Relaxed structures from a DFT study of Ta on Ge's site in GeO2 (P42/mnm)

They can include metastable forms and reference structures, such as a clean host or a free molecule. Learned potentials proposed many of the starting structures, and made any amorphous part.

A periodic cell (Ge47O96Ta, net moment 1 μB), relaxed in HSE06:
144
Lattice="0 8.8233 8.6103 8.8233 0 -8.6103 0 8.8233 -8.6103" pbc="T T T"
O 7.474 7.475 -14.347
Ge 8.791 8.855 -14.332
Ge 6.619 6.615 -12.913
O 5.271 7.972 -12.923
O 7.959 9.687 -12.903
Ge 6.617 11.029 -12.913
Ge 8.817 4.406 -11.469
O 7.475 7.469 -11.479
Ge 4.417 8.829 -11.492
O 5.766 10.178 -11.482
O 7.469 11.881 -11.482
Ge 8.817 13.229 -11.492
O 5.288 7.984 -10.064
O 3.573 9.699 -10.064
O 7.947 14.074 -10.064
O 7.964 5.263 -10.038
Ge 6.616 6.62 -10.048
O 7.968 9.679 -10.042
Ge 6.617 11.029 -10.047
O 5.267 12.379 -10.042
O 3.085 7.497 -8.745
O 7.471 3.06 -8.615
Ge 8.818 4.406 -8.607
O 5.761 5.76 -8.614
O 7.463 7.473 -8.607
Ge 4.417 8.828 -8.63
Ge 8.821 8.826 -8.607
O 5.764 10.176 -8.608
O 3.061 11.875 -8.607
O 7.471 11.883 -8.608
Ge 4.414 13.233 -8.607
Ge 8.818 13.23 -8.63
O 5.771 14.585 -8.607
O 7.946 0.877 -7.175
Ge 6.617 2.206 -7.175
O 5.289 3.535 -7.175
O 3.612 5.211 -7.175
O 7.963 5.262 -7.175
Ta 2.206 6.617 -7.175
Ge 6.612 6.617 -7.175
O 0.8 8.024 -7.175
O 5.24 7.954 -7.175
O 3.542 9.652 -7.175
O 7.966 9.68 -7.175
Ge 2.205 11.024 -7.175
Ge 6.617 11.029 -7.175
O 5.268 12.378 -7.175
O 7.995 14.105 -7.175
Ge 6.623 15.441 -7.175
O 5.764 1.352 -5.735
O 3.064 3.063 -5.737
O 7.471 3.06 -5.735
Ge 4.444 4.38 -5.722
Ge 8.818 4.406 -5.743
O 5.761 5.76 -5.737
O 7.463 7.473 -5.744
Ge 4.417 8.828 -5.72
Ge 8.821 8.826 -5.744
O 1.348 10.172 -5.737
O 5.764 10.176 -5.742
O 3.061 11.875 -5.744
O 7.471 11.883 -5.742
Ge 4.414 13.233 -5.744
Ge 8.818 13.23 -5.72
O 5.771 14.585 -5.744
O 1.326 5.738 -5.605
O 3.085 7.497 -5.605
O 3.56 0.859 -4.312
Ge 2.203 2.207 -4.303
O 5.276 3.548 -4.293
O 3.571 5.252 -4.291
O 7.964 5.263 -4.312
Ge 6.616 6.62 -4.303
O 0.841 7.983 -4.291
O 5.288 7.984 -4.286
O 3.573 9.699 -4.286
O 7.968 9.679 -4.309
Ge 2.209 11.028 -4.303
Ge 6.617 11.029 -4.303
O 0.852 12.376 -4.312
O 5.267 12.379 -4.309
O 3.56 14.086 -4.319
O 7.947 14.074 -4.286
Ge 2.206 6.618 -4.228
O 3.057 3.064 -2.869
Ge 4.41 4.413 -2.861
O 5.76 5.766 -2.869
O 7.475 7.469 -2.871
Ge 0.001 8.822 -2.861
Ge 4.417 8.829 -2.859
O 1.355 10.171 -2.869
O 5.766 10.178 -2.869
O 3.057 11.887 -2.871
O 7.469 11.881 -2.869
Ge 4.41 13.236 -2.88
O 1.349 14.584 -2.918
O 5.76 14.59 -2.871
O 3.063 16.298 -2.918
O 1.349 5.76 -2.822
O 3.063 7.474 -2.822
O 0.839 12.359 -1.454
Ge 2.206 15.441 -1.512
Ge 2.209 2.205 -1.438
O 0.852 3.553 -1.428
O 3.56 5.263 -1.421
Ge 2.206 6.617 -1.403
Ge 6.619 6.615 -1.438
O 0.851 7.972 -1.421
O 5.271 7.972 -1.428
O 3.56 9.682 -1.428
O 7.959 9.687 -1.448
Ge 2.203 11.03 -1.438
Ge 6.617 11.029 -1.438
O 5.276 12.371 -1.448
O 3.571 14.076 -1.449
O 0.841 16.806 -1.449
O 1.326 14.561 -0.135
O 1.348 1.349 -0.003
O 1.35 5.761 0.013
O 3.062 7.474 0.013
O 7.474 7.475 -0.003
Ge 4.417 8.829 0.003
Ge 8.791 8.855 -0.018
O 1.35 10.183 0.004
O 5.764 10.175 -0.005
O 3.064 11.886 -0.003
Ge 4.444 13.203 -0.018
O 0.85 3.552 1.435
O 3.561 5.262 1.435
Ge 2.206 6.617 1.435
O 0.851 7.973 1.435
O 5.271 7.973 1.435
O 3.561 9.683 1.435
Ge 2.206 11.034 1.435
O 0.87 12.406 1.435
O 1.35 5.761 2.857
O 3.062 7.474 2.857
Ge 4.417 8.829 2.867
O 1.35 10.183 2.867
Ge 2.206 6.617 4.274
O 0.851 7.972 4.291
O 0.839 12.359 4.324
Ge 0.001 8.822 5.731
O 1.355 10.171 5.739

A periodic cell (Ge47O96Ta, charge +1), relaxed in HSE06:
144
Lattice="0 8.8233 8.6103 8.8233 0 -8.6103 0 8.8233 -8.6103" pbc="T T T"
O 7.47 7.47 -14.356
Ge 8.82 8.82 -14.349
O 7.952 5.283 -12.915
Ge 6.617 6.617 -12.915
O 5.283 7.952 -12.915
O 7.963 9.672 -12.915
Ge 6.62 11.025 -12.915
Ge 8.787 4.448 -11.46
O 7.47 7.47 -11.475
Ge 4.448 8.787 -11.461
Ge 8.82 8.82 -11.482
O 5.755 10.172 -11.48
O 7.463 11.883 -11.483
Ge 8.821 13.237 -11.484
O 7.966 5.269 -10.029
Ge 6.617 6.617 -10.045
O 5.269 7.966 -10.03
O 3.555 9.68 -10.044
O 7.965 9.675 -10.049
Ge 6.619 11.029 -10.044
O 5.277 12.392 -10.038
O 7.968 14.09 -10.048
O 7.477 3.056 -8.611
Ge 4.418 4.418 -8.619
O 5.765 5.765 -8.613
O 3.056 7.477 -8.611
O 7.47 7.47 -8.613
Ge 4.406 8.829 -8.599
Ge 8.817 8.817 -8.619
O 1.349 10.172 -8.578
O 5.758 10.179 -8.611
O 3.063 11.886 -8.578
O 7.477 11.879 -8.61
Ge 4.418 13.242 -8.602
O 5.765 14.589 -8.607
O 7.47 16.293 -8.607
Ge 8.817 17.64 -8.602
O 7.965 0.852 -7.171
Ge 6.619 2.206 -7.177
O 5.277 3.568 -7.183
O 3.568 5.277 -7.183
O 7.968 5.267 -7.173
Ge 2.206 6.619 -7.177
Ge 6.618 6.617 -7.188
O 0.852 7.965 -7.171
O 5.267 7.968 -7.173
O 3.558 9.677 -7.164
O 7.958 9.667 -7.183
Ge 6.616 11.029 -7.177
O 5.27 12.383 -7.171
O 7.966 14.092 -7.191
Ge 6.617 15.441 -7.176
Ge 2.206 11.029 -7.145
O 3.084 3.083 -5.813
Ge 4.448 4.448 -5.756
Ge 8.787 8.787 -5.756
Ge 8.787 13.271 -5.76
O 5.755 1.349 -5.741
O 7.463 3.06 -5.738
Ge 8.821 4.414 -5.737
O 1.349 5.755 -5.741
O 5.771 5.771 -5.741
O 3.06 7.463 -5.738
O 7.464 7.464 -5.741
Ge 4.414 8.821 -5.737
O 1.35 10.173 -5.73
O 5.772 10.175 -5.738
O 3.062 11.885 -5.73
O 7.48 11.886 -5.741
Ge 4.415 13.239 -5.739
O 5.765 14.588 -5.745
O 3.598 0.814 -4.305
Ta 2.206 2.206 -4.305
O 5.247 3.55 -4.305
O 0.814 3.598 -4.305
O 3.55 5.247 -4.305
O 7.964 5.271 -4.305
Ge 2.201 6.62 -4.305
Ge 6.618 6.617 -4.305
O 0.849 7.963 -4.305
O 5.271 7.964 -4.305
O 3.562 9.673 -4.305
O 7.988 9.685 -4.305
Ge 2.206 11.029 -4.305
Ge 6.615 11.034 -4.305
O 0.85 12.385 -4.305
O 5.271 12.386 -4.305
O 3.563 14.095 -4.305
Ge 2.21 15.438 -4.305
Ge 4.448 4.448 -2.855
O 1.349 5.755 -2.87
O 5.771 5.771 -2.87
O 3.06 7.463 -2.873
O 7.464 7.464 -2.87
Ge 4.414 8.821 -2.874
Ge 8.787 8.787 -2.855
O 1.35 10.173 -2.881
O 5.772 10.175 -2.873
O 3.062 11.885 -2.881
O 7.48 11.886 -2.87
Ge 4.415 13.239 -2.872
O 1.351 14.595 -2.872
O 5.765 14.588 -2.865
O 3.063 16.303 -2.87
O 3.083 3.083 -2.797
Ge 2.206 11.029 -1.465
Ge 2.206 2.206 -1.357
O 0.857 3.555 -1.434
O 3.568 5.277 -1.427
Ge 2.206 6.619 -1.433
Ge 6.618 6.617 -1.423
O 0.852 7.965 -1.439
O 5.267 7.968 -1.438
O 3.558 9.677 -1.446
O 7.958 9.667 -1.427
Ge 6.616 11.029 -1.433
O 0.854 12.381 -1.446
O 5.27 12.383 -1.439
O 3.56 14.093 -1.439
Ge 2.206 15.44 -1.433
O 0.843 16.781 -1.427
Ge 0.006 4.406 0.012
O 1.356 5.758 0
O 3.056 7.477 0
Ge 4.406 8.829 -0.012
O 1.349 10.172 -0.032
O 5.758 10.179 0
O 3.063 11.886 -0.032
Ge 0.006 13.229 -0.011
O 1.356 14.581 0
O 0.854 3.558 1.446
O 3.56 5.27 1.439
Ge 2.206 6.616 1.433
O 0.843 7.958 1.427
O 5.269 7.966 1.419
O 3.555 9.68 1.434
Ge 2.206 11.029 1.357
O 0.857 12.378 1.434
O 1.329 10.151 2.797
O 1.351 5.772 2.873
O 3.063 7.48 2.87
Ge 4.448 8.787 2.85
O 0.862 7.988 4.305
O 1.329 10.152 5.813

A periodic cell (Ge47O96Ta, charge +1), relaxed in HSE06:
144
Lattice="0 8.8233 8.6103 8.8233 0 -8.6103 0 8.8233 -8.6103" pbc="T T T"
O 7.48 7.475 -14.351
Ge 8.787 8.86 -14.331
Ge 6.616 6.618 -12.915
O 5.269 7.972 -12.92
O 7.966 9.682 -12.9
Ge 8.817 4.406 -11.473
O 7.477 7.468 -11.482
Ge 4.418 8.831 -11.49
O 5.766 10.177 -11.484
O 7.469 11.882 -11.484
Ge 8.817 13.229 -11.49
O 5.277 7.98 -10.054
O 3.569 9.69 -10.054
Ge 6.617 11.03 -10.059
O 7.958 14.079 -10.054
O 7.966 5.264 -10.042
Ge 6.619 6.618 -10.048
O 7.969 9.679 -10.044
O 5.266 12.38 -10.044
O 3.083 7.496 -8.684
O 7.47 3.059 -8.616
Ge 8.819 4.408 -8.609
O 5.755 5.761 -8.612
O 7.463 7.473 -8.609
Ge 8.821 8.826 -8.608
Ge 4.448 8.86 -8.627
O 1.349 10.167 -8.612
O 5.771 10.183 -8.612
O 3.06 11.876 -8.609
O 7.464 11.877 -8.611
Ge 4.414 13.234 -8.608
Ge 8.786 13.199 -8.627
O 5.772 14.587 -8.609
O 7.48 16.299 -8.612
O 7.953 0.872 -7.176
Ge 6.617 2.206 -7.176
O 5.282 3.541 -7.176
O 3.598 5.226 -7.176
O 7.964 5.261 -7.176
Ta 2.206 6.618 -7.176
Ge 6.62 6.614 -7.176
O 0.813 8.01 -7.176
O 5.246 7.962 -7.176
O 3.55 9.659 -7.176
O 7.965 9.683 -7.176
Ge 2.201 11.032 -7.176
Ge 6.617 11.03 -7.176
O 5.27 12.376 -7.176
O 7.989 14.098 -7.176
Ge 6.615 15.446 -7.176
O 5.765 1.353 -5.736
O 3.062 3.07 -5.741
O 7.47 3.059 -5.736
Ge 4.448 4.376 -5.721
Ge 8.819 4.409 -5.743
O 1.329 5.74 -5.668
O 5.755 5.761 -5.741
O 3.083 7.496 -5.668
O 7.463 7.473 -5.743
Ge 8.821 8.826 -5.745
Ge 4.448 8.861 -5.725
O 1.349 10.167 -5.741
O 5.771 10.183 -5.741
O 3.06 11.876 -5.743
O 7.464 11.877 -5.741
Ge 4.414 13.234 -5.745
Ge 8.786 13.199 -5.725
O 5.772 14.587 -5.743
O 3.56 0.859 -4.31
Ge 2.206 2.205 -4.304
Ge 6.617 2.206 -4.306
O 5.269 3.554 -4.29
O 3.556 5.269 -4.305
O 7.966 5.264 -4.31
Ge 6.619 6.618 -4.304
O 0.856 7.967 -4.305
O 5.277 7.98 -4.298
O 3.569 9.69 -4.298
O 7.969 9.679 -4.308
Ge 2.206 11.031 -4.304
Ge 6.617 11.03 -4.294
O 0.851 12.377 -4.31
O 5.266 12.38 -4.309
O 3.558 14.09 -4.317
O 7.958 14.079 -4.298
Ge 2.206 6.618 -4.227
O 3.055 3.067 -2.871
Ge 4.406 4.418 -2.859
O 5.758 5.768 -2.871
O 7.477 7.468 -2.871
Ge 0.006 8.818 -2.859
Ge 4.418 8.831 -2.862
O 1.356 10.17 -2.871
O 5.766 10.177 -2.868
O 3.055 11.89 -2.871
O 7.469 11.882 -2.868
Ge 4.406 13.241 -2.882
O 1.349 14.584 -2.903
O 5.758 14.591 -2.871
O 3.063 16.299 -2.903
O 1.349 5.76 -2.839
O 3.063 7.476 -2.839
O 7.966 9.682 -1.452
O 5.269 12.378 -1.452
Ge 2.206 15.441 -1.514
Ge 2.206 2.208 -1.438
O 0.851 3.554 -1.432
O 3.558 5.267 -1.425
Ge 2.206 6.618 -1.405
Ge 6.616 6.618 -1.437
O 0.853 7.97 -1.425
O 5.269 7.972 -1.432
O 3.56 9.682 -1.432
Ge 2.206 11.029 -1.437
Ge 6.617 11.03 -1.436
O 0.843 12.37 -1.444
O 3.556 14.092 -1.437
O 0.856 16.79 -1.437
O 1.329 14.564 -0.074
O 1.35 5.762 0.01
O 3.061 7.475 0.01
Ge 4.415 8.828 0.001
Ge 8.787 8.86 -0.021
O 1.352 10.184 0.002
O 5.765 10.177 -0.006
O 3.062 11.893 -0.001
Ge 4.448 13.199 -0.021
O 0.848 3.552 1.434
O 3.562 5.263 1.434
Ge 2.206 6.618 1.434
O 0.849 7.974 1.434
O 5.271 7.975 1.434
O 3.563 9.684 1.434
Ge 2.21 11.027 1.434
O 0.861 12.4 1.434
O 1.35 5.762 2.859
O 3.061 7.475 2.859
Ge 4.415 8.828 2.868
O 1.352 10.184 2.867
Ge 2.206 6.618 4.274
O 0.853 7.97 4.293
O 0.843 12.37 4.312
Ge 0.006 8.818 5.728
O 1.356 10.17 5.74
